{"compound": "orthorhombic InMg2SbN4", "space_group": "#31", "method": "PBEsol-1/2", "excess of the least direct gap over the band gap in PBEsol-1/2 [eV]": 0.00}
{"compound": "Rb2HgSnSe4", "space_group": "I-42m", "method": "PBEsol-1/2", "excess of the least direct gap over the band gap in PBEsol-1/2 [eV]": 0.02}